Simulation summary

When the etch step (*N)Si(OH)3 + H2O(g) → *NH + Si(OH)4(g) (H2O breaking the last Si-N back bond; once the site has reacted with 2 H2O) on amorphous Si₃N₄ surface terminated with 4.3 NH₂ and 4.3 NH per nm² (at the Si that starts bonded to O at 1.62, O at 1.64, O at 1.64 and N at 1.75 Å, whose 1.75 Å bond breaks, 1.16 nm² cell) is calculated with r²SCAN+rVV10 (remark: not checked against measurements; its edge-sharing tetrahedra may be unusually reactive; one patch of a glass that a learned potential made; one site of one small amorphous model; the surface is metastable, as it has a lower form), the ΔE (separated reactants → separated products) is 0.04 eV, the adsorbed product complex energy with respect to the isolated reactants is -1.15 eV and the desorption energy of the gas-phase product is 1.19 eV.
When scission of surface-bound CHCCC into surface-bound CHC and C2 on Mo(110) is calculated with r²SCAN+rVV10//rev-vdW-DF2 (remark: not checked against measurements), the reaction energy with each species adsorbed separately is -1.02 eV.
We ran rev-vdW-DF2//r²SCAN+rVV10 on the reaction SiMe2(NMe2)2 → C6H17N2Si* + H* (by C-H scission; SiMe2(NMe2)2 = bis(dimethylamino)dimethylsilane) on clean Co(0001) (0.84 nm² cell) (remark: not checked against measurements) and found that its energy of the adsorbed products relative to the separated reactants, with surface annealing is -1.27 eV.
When Ti(NH)I₄(a) → Ti(NH)I₃(a) + I(a) on TiN(100)-N/Ti is calculated with RPBE//rev-vdW-DF2 (remark: this method puts whole depositions too far uphill), the reaction energy with each species adsorbed separately is -1.09 eV.